1. Zr<sub>5</sub>GeBi<sub>2</sub> [No. 55]: r²SCAN bare plasma frequency ω<sub>pl</sub> 1.88 eV, √⟨v_F²⟩ 2.26 ×10⁵ m/s, figure of merit ρ<sub>0λ</sub> 34.4 ×10⁻¹⁶ Ω m², minimum plasma frequency 1.75 eV, maximum plasma frequency 1.95 eV, resistivity scaling figure of merit ρλ for the best axis 32.5 ×10⁻¹⁶ Ω m²
2. ScCrF<sub>5</sub> [No. 14]: r2SCAN+U shortest Cr–F bond length 1.95 Å, shortest Sc–F bond length 1.98 Å
3. Pu<sub>3</sub>As<sub>2</sub>N<sub>2</sub> [No. 12]: r²SCAN atomic volume 20 Å^3/atom
4. Sr<sub>8</sub>Pd<sub>3</sub>In<sub>4</sub>N<sub>5</sub> [No. 71]: r²SCAN Sr 4d PDOS at E<sub>F</sub> (states/eV/Sr atom) 0.16, Pd 4d PDOS at E<sub>F</sub> (states/eV/Pd atom) 0.77, In 5s PDOS at E<sub>F</sub> (states/eV/In atom) 0.039, In 5p PDOS at E<sub>F</sub> (states/eV/In atom) 0.30, N 2p PDOS at E<sub>F</sub> (states/eV/N atom) 0.69
5. HfCuAg [No. 129]: r²SCAN bare intraband plasma frequency ħω_p 3.60 eV, smallest principal Drude plasma energy ħω_p 2.94 eV, lowest plasmon energy ħω_pl 11.56 eV, solar energy absorption of an opaque layer 47 %, T<sub>lum</sub> (film thickness 10 nm) 21 %, bandwidth of hyperbolic dispersion 0.00 eV
6. CaFeAl<sub>9</sub> [No. 194]: r²SCAN magnetic moment 0.0 Bohr magnetons per atom
7. Ca2In6Ga [Cmmm]: r²SCAN bare intraband plasma frequency ħω_p 5.62 eV, smallest principal Drude plasma energy ħω_p 5.05 eV, lowest plasmon energy ħω_pl 11.60 eV, plasmonic FOM (−Re ε/Im ε) at 633 nm 0.81, solar energy absorption of an opaque layer 25 %, T<sub>lum</sub> (film thickness 10 nm) 17 %
8. Pb<sub>4</sub>HgF<sub>10</sub> [No. 166]: r²SCAN DOS effective mass m<sub>d</sub>* of the conduction band 1.9 m_0, effective conduction band density of states (300 K) 6.6e+19 per cm³, energy separation between the two lowest conduction bands 2.59 eV, hole effective mass 6.7 m_0, m*<sub>DOS</sub>,h 19 m_0, effective density of states at the valence band edge at 300 K 2.1e+21 per cm³
9. KBeScF<sub>6</sub> [No. 11]: r²SCAN average electron effective mass 8.80 m_0
10. PdCu3Al2 [C2/m]: r²SCAN number of electrons in occupied 4d states per Pd atom 9.4, mean energy of the filled palladium 4d states measured from the Fermi level -4.03 eV, number of electrons in occupied 3d states per Cu atom 9.8, mean energy of the filled copper 3d states measured from the Fermi level -3.31 eV, number of electrons in occupied 3p states per Al atom 2.4, mean energy of the filled aluminum 3p states measured from the Fermi level -4.28 eV
11. Rb<sub>2</sub>NaZn<sub>2</sub>H<sub>5</sub>C<sub>4</sub>O<sub>14</sub> [No. 14]: r2SCAN+rVV10 shortest H–O bond length 0.99 Å, shortest C–O bond length 1.27 Å, shortest Zn–O bond length 1.99 Å, shortest Na–O bond length 2.31 Å, shortest Rb–O bond length 2.79 Å
12. Hf<sub>2</sub>TaRh<sub>5</sub> [No. 55]: r²SCAN electric field gradient V<sub>zz</sub> at Hf -3.24 ×10²¹ V/m², electric field gradient asymmetry η at the hafnium nucleus 0.28, magnitude of C<sub>Q</sub>(Hf) 264 MHz, frequency of the uppermost Hf NQR line 56.1 MHz, electric field gradient V<sub>zz</sub> at Ta 14.9 ×10²¹ V/m², electric field gradient asymmetry η at the tantalum nucleus 0.43